When hexagonal SRO (SrRuO3) [P63/mmc, #194] is calculated with r2SCAN meta-GGA, the density is 6.212 g/cm³, the mean distance to the nearest neighbour is 2.141 Å, the lattice constant a is 5.597 Å, the lattice constant c is 9.327 Å and the mean distance from Sr to its 12 nearest neighbours is 2.822 Å. Experiment gives SrRuO3 (orthorhombic perovskite, Pnma) a density of 6518 kg/m³.

When monoclinic BaH4O2Br2 [C2/c, #15] is calculated with DFT-LDA, the calculated band gap is 4.10 eV.

When Ti substituting for Hf in AlB2-type HfB2 [P6/mmm] (1 in 8) is calculated with rev-vdW-DF2, the density of states within about 0.4 eV of the Fermi level is 0.113 states/eV per atom.

When tetragonal HfTi3Pd2 [P4mm, #99] is calculated with SevenNet-l3i5 (machine-learned potential), the volume is 17.0 Å³ per atom.

We ran DFT (PBEsol) on cubic Fe5Rh3 [Im-3m, #229] and found that its formation energy is 0.02 eV per atom.

When the As_S defect (next to 1 Hf) in orthorhombic Ba2HfOS3 [Immm, #71] (on 1 of 15 sublattice sites) is calculated with r2SCAN meta-GGA, the lattice constant a is 4.135 Å, the lattice constant b is 5.060 Å, the lattice constant c is 16.38 Å, the mean distance from the doped site to its nearest neighbour is 2.737 Å and the change in volume per atom is 0.927 %.

We ran DFT (PBEsol) on monoclinic CoFe2Se4(010) surface [C2/m, #12] (film thickness 6.9 Å) and found that its surface energy is 0.70 J/m².

When orthorhombic Ru3Co2Cu(010) surface [Amm2, #38] (film thickness 5.2 Å) is calculated with r2SCAN meta-GGA (remark: doubtful), the density of states within about 0.2 eV of the Fermi level is 0.939 states/eV per atom, the spin polarisation near the Fermi level is -7.17 % and the largest spin moment on one atom is 2.100 μB.

When a neutral O vacancy (next to 2 La and 2 Lu) in LaY2Lu3O9 [Cm] (30-atom cell) is calculated with r2SCAN meta-GGA, the calculated widest gap near the Fermi level is 2.888 eV and the calculated gap between filled and empty levels is 0.791 eV.

We ran HSE06 hybrid DFT on tetragonal MoPt4(110) surface [I4/mmm, #139] (film thickness 7.7 Å) (remark: doubtful: it includes the strain energy of another functional's geometry) and found that its surface energy is 2.32 J/m².

We ran DFT (PBEsol) on trigonal Ba3Mg5ZnSb6 [P31m, #157] and found that its electron effective mass is 0.31 electron masses.

When the Pb_Nb defect (14-fold site) in tetragonal Ta4Nb3V [P4/mmm, #123] (on 1 of 12 sublattice sites) is calculated with r2SCAN meta-GGA, the density of states within about 0.4 eV of the Fermi level is 1.191 states/eV per atom.

When rhombohedral Y2Pt6Si(0001) surface [R-3m, #166] (film thickness 17.3 Å) is calculated with mBEEF (remark: doubtful: it includes the strain energy of another functional's geometry), the surface energy is 0.88 J/m².

We ran optPBE-vdW on Li substituting for Zn in PbZn3S4 [P-43m] (1 in 12) and found that its calculated widest gap near the Fermi level is 0.986 eV and its calculated gap between filled and empty levels is 0.000 eV.

We ran r2SCAN meta-GGA on tetragonal RhPt2(101) surface [I41/amd, #141] (film thickness 7.6 Å) and found that its surface energy is 2.33 J/m².

We ran DFT (PBEsol) on a neutral Cu vacancy in SrCu2SnSb2 [P-3m1] (24-atom cell) and found that its density of states within about 0.4 eV of the Fermi level is 0.270 states/eV per atom.